Crystal & Symmetry & Theory & Film's extinction coefficient k at 248 nm & Film's refractive index n at 248 nm \\
\hline
tetragonal Bi$_2$O$_2$Te (bismuth oxytelluride) & No. 139 & r2SCAN with the gap of HSE06, with independent particles & 2.84 & 2.06 \\
monoclinic Li$_2$Ag$_4$Te$_3$ & No. 14 & r2SCAN+D4 with the gap of HSE06, with independent particles & 2.11 & 2.14 \\
monoclinic TiNbO$_3$N & No. 12 & r2SCAN+U with the gap of HSE06, with independent particles & 1.52 & 2.84 \\
orthorhombic ScInMoO$_6$ & No. 30 & r2SCAN with the gap of HSE06, with independent particles & 1.61 & 2.52 \\
tetragonal Bi$_2$O$_2$Se (bismuth oxyselenide) & No. 139 & r2SCAN with the gap of HSE06, with independent particles & 2.60 & 2.96 \\
orthorhombic W$_3$B$_2$C & No. 63 & r2SCAN+D4, with independent particles & 2.72 & 2.65 \\
rhombohedral NiPtO$_3$ & No. 148 & r2SCAN+U with the gap of HSE06, with independent particles & 1.20 & 3.03 \\
tetragonal Pd$_2$HfS$_4$ & No. 88 & r2SCAN with the gap of HSE06, with independent particles & 1.66 & 2.95 \\